DFT results

compound	space group	functional	remark	result	measured
NbS₂	R3̄m	DFT-LDA	doubtful: it includes the strain energy of another functional's geometry	ΔEf -1.3 eV/atom	NbS2 (phase not stated): formation enthalpy = -356 kJ/mol, or -1.23 eV/atom (298.15 K)
MoCoNi3	Cm	r²SCAN	-	total magnetic moment per atom 0.4 μB per atom	-